First-principles data

When a defect pair of a gallium monovacancy and sulfur incorporated on the oxygen sublattice in monoclinic Ga2O3 (on the Ga site with 4 O neighbours at a mean 1.84 Å and the O site with 3 Ga neighbours at a mean 1.87 Å, net spin 0 μB at charge +1 and 1 μB at charge 0) is calculated with DD-r2SCAN + one-dimensional multiphonon theory with HSE06 coupling (remark: one charge is never the lowest (negative U); the same atoms are lower as another defect; a lower electronic state was found; it has rearranged away from the named sites; from an extrapolated curve; other routes probably dominate; such values missed their lab check badly, and real capture can be far faster), the direct multiphonon capture cross-section at 300 K (electron capture at charge +1) is 4.5e-21 cm².
We ran DD-r2SCAN + one-dimensional multiphonon theory with HSE06 coupling on iron incorporated on the magnesium sublattice in MgO (net spin 4 μB at charge +2 and 5 μB at charge +1) (remark: from an extrapolated curve; other routes probably dominate; such values missed their lab check badly, and real capture can be far faster) and found that its direct multiphonon capture cross-section at 300 K (hole capture at charge +1) is 6.2e-22 cm².
When a defect pair of an interstitial oxygen atom and an interstitial hydrogen atom in 4H-SiC (net spin 1 μB at charge 0 and 0 μB at charge -1, in a metastable form at charge -1) is calculated with HSE06 + one-dimensional multiphonon theory (remark: one charge is never the lowest (negative U); one charge would lose its carrier to a band; such values missed their lab check badly, and real capture can be far faster), the direct multiphonon capture cross-section at 300 K (electron capture at charge 0) is 5.8e-17 cm², the direct multiphonon capture cross-section at 150 K (electron capture at charge 0) is 1.3e-18 cm², the direct multiphonon capture cross-section at 450 K (electron capture at charge 0) is 2.5e-16 cm², the direct multiphonon capture coefficient at 300 K (electron capture at charge 0) is 1.1e-09 cm³/s and the activation energy of the capture cross-section near 300 K (electron capture at charge 0) is 0.11 eV.
We ran r2SCAN + one-dimensional multiphonon theory with HSE06 coupling on Sc on Al's site next to a vacancy of Al in wurtzite AlN (space group P63mc) (net spin 2 μB at charge +1 and 3 μB at charge 0, in a metastable form at charge 0) (remark: the spin is unsure; may be a broken-symmetry spin state; the pair isn't bound at some charges; such values missed their lab check badly, and real capture can be far faster) and found that its direct multiphonon capture cross-section at 300 K (hole capture at charge 0) is 1.4e-15 cm².
We ran DD-r2SCAN + one-dimensional multiphonon theory with HSE06 coupling on an indium-on-phosphorus antisite in InP (net spin 3 μB at charge +1 and 2 μB at charge 0) (remark: from an extrapolated curve; other routes probably dominate; depends on where the coupling is taken; such values missed their lab check badly, and real capture can be far faster) and found that its direct multiphonon capture cross-section at 300 K (electron capture at charge +1) is 8.3e-20 cm².
When a defect pair of fluorine incorporated on the oxygen sublattice and barium incorporated on the hafnium sublattice in baddeleyite-type HfO2 (on the O site with 3 Hf neighbours at a mean 2.08 Å, net spin 1 μB at charge -2 and 0 μB at charge -3) is calculated with HSE06 + one-dimensional multiphonon theory (remark: it has rearranged away from the named sites; one charge is never the lowest (negative U); such values missed their lab check badly, and real capture can be far faster), the direct multiphonon capture cross-section at 300 K (electron capture at charge -2) is 3.1e-20 cm², the direct multiphonon capture cross-section at 150 K (electron capture at charge -2) is 3.1e-22 cm², the direct multiphonon capture cross-section at 450 K (electron capture at charge -2) is 2.8e-19 cm², the direct multiphonon capture coefficient at 300 K (electron capture at charge -2) is 2.9e-13 cm³/s and the activation energy of the capture cross-section near 300 K (electron capture at charge -2) is 0.16 eV.
When Ir on Ti's site in rutile TiO2 (space group P42/mnm) (net spin 1 μB at charge 0 and 0 μB at charge -1) is calculated with HSE06 + one-dimensional multiphonon theory (remark: depends on the cell's size; depends on where the coupling is taken; such values missed their lab check badly, and real capture can be far faster), the direct multiphonon capture cross-section at 300 K (electron capture at charge 0) is 3.6e-19 cm², the direct multiphonon capture cross-section at 150 K (electron capture at charge 0) is 2e-19 cm², the direct multiphonon capture cross-section at 450 K (electron capture at charge 0) is 7.2e-19 cm², the direct multiphonon capture coefficient at 300 K (electron capture at charge 0) is 4.4e-12 cm³/s and the activation energy of the capture cross-section near 300 K (electron capture at charge 0) is 0.04 eV.
When manganese incorporated on the boron sublattice in zinc blende BN (net spin 1 μB at charge +1 and 2 μB at charge 0, in a metastable form at charge 0) is calculated with r2SCAN + one-dimensional multiphonon theory with HSE06 coupling (remark: a lower electronic state was found; from an extrapolated curve; other routes probably dominate; such values missed their lab check badly, and real capture can be far faster), the direct multiphonon capture cross-section at 300 K (electron capture at charge +1) is 4.5e-24 cm².